DFT results

In4Br3Cl in Cm by DFT (PBE) -> heat of formation -0.78 eV/atom
LiZnPTe3Se in P1 by r2SCAN meta-GGA (remark: doubtful: it includes the strain energy of another functional's geometry) -> heat of formation -0.37 eV/atom